formula  case  theory  result
gas-phase reaction Ga(iBu)3 → Ga(iBu)2 + iBu  -  PBE0-D3(BJ)  length of the Ga-C bond to the dissociating ligand before dissociation 1.976 angstrom; cumulative Wiberg-Mayer bond order of the leaving ligand to the remaining fragment 0.86; k_rel (relaxed force constant) of the bond undergoing dissociation 215 N/m; Q_Bader(L), L = leaving ligand, reactant geometry -0.43 e; vertical bond dissociation energy, electronic energy only 341 kJ mol⁻¹
gas-phase reaction GaMe2(vinyl) → GaMe2 + vinyl  -  PBE0-D3(BJ)  length of the Ga-C bond to the dissociating ligand before dissociation 1.950 angstrom; cumulative Wiberg-Mayer bond order of the leaving ligand to the remaining fragment 0.87; k_rel (relaxed force constant) of the bond undergoing dissociation 241 N/m; Q_Bader(L), L = leaving ligand, reactant geometry -0.46 e; vertical bond dissociation energy, electronic energy only 378 kJ mol⁻¹
gas-phase reaction GaMe2(dmp) → GaMe2 + dmp  dmp: 3-dimethylaminopropyl  PBE0-D3(BJ)  length of the Ga-C bond to the dissociating ligand before dissociation 2.001 angstrom; length of the Ga-N bond to the dissociating ligand before dissociation 2.203 angstrom; cumulative Wiberg-Mayer bond order of the leaving ligand to the remaining fragment 1.19; Q_Bader(L), L = leaving ligand, reactant geometry -0.38 e; vertical bond dissociation energy, electronic energy only 424 kJ mol⁻¹
the gas-phase reaction GaMe2Ph → GaMe2 + Ph  -  PBE0-D3(BJ)  length of the Ga-C bond to the dissociating ligand before dissociation 1.955 angstrom; cumulative Wiberg-Mayer bond order of the leaving ligand to the remaining fragment 0.85; k_rel (relaxed force constant) of the bond undergoing dissociation 240 N/m; Q_Bader(L), L = leaving ligand, reactant geometry -0.46 e; vertical bond dissociation energy, electronic energy only 379 kJ mol⁻¹
the gas-phase reaction GaMe2(CH2tBu) → GaMe2 + CH2tBu  -  PBE0-D3(BJ)  length of the Ga-C bond to the dissociating ligand before dissociation 1.973 angstrom; cumulative Wiberg-Mayer bond order of the leaving ligand to the remaining fragment 0.87; k_rel (relaxed force constant) of the bond undergoing dissociation 217 N/m; Q_Bader(L), L = leaving ligand, reactant geometry -0.42 e; vertical bond dissociation energy, electronic energy only 342 kJ mol⁻¹
gas-phase reaction GaH2(iPr) → GaH2 + iPr  -  PBE0-D3(BJ)  length of the Ga-C bond to the dissociating ligand before dissociation 1.974 angstrom; cumulative Wiberg-Mayer bond order of the leaving ligand to the remaining fragment 0.87; k_rel (relaxed force constant) of the bond undergoing dissociation 217 N/m; Q_Bader(L), L = leaving ligand, reactant geometry -0.39 e; vertical bond dissociation energy, electronic energy only 315 kJ mol⁻¹
gas-phase reaction GaMe2(OH) → GaMe(OH) + Me  -  PBE0-D3(BJ)  length of the Ga-C bond to the dissociating ligand before dissociation 1.954 angstrom; cumulative Wiberg-Mayer bond order of the leaving ligand to the remaining fragment 0.86; k_rel (relaxed force constant) of the bond undergoing dissociation 234 N/m; Q_Bader(L), L = leaving ligand, reactant geometry -0.41 e; vertical bond dissociation energy, electronic energy only 352 kJ mol⁻¹
gas-phase reaction GaMe2(CF3) → GaMe(CF3) + Me  -  PBE0-D3(BJ)  length of the Ga-C bond to the dissociating ligand before dissociation 1.946 angstrom; cumulative Wiberg-Mayer bond order of the leaving ligand to the remaining fragment 0.90; k_rel (relaxed force constant) of the bond undergoing dissociation 241 N/m; Q_Bader(L), L = leaving ligand, reactant geometry -0.39 e; vertical bond dissociation energy, electronic energy only 362 kJ mol⁻¹